Crystal; Case; Functional; Remark; Energy of the proposed path's top above the adsorbed reactant [eV]
scission of surface-bound Mo(C₆H₆)₂ into surface-bound Mo(C₆H₆) and C₆H₆ on Mo(321) predosed with H to 10.8 atoms/nm²; 1.67 nm² surface supercell; optB88-vdW//rev-vdW-DF2; "the same calculation in rev-vdW-DF2 missed its lab check on clean surfaces' barriers; an adsorbate's ring lies on the surface, and has nearly left its metal; no saddle, and the path may rise further"; 0.34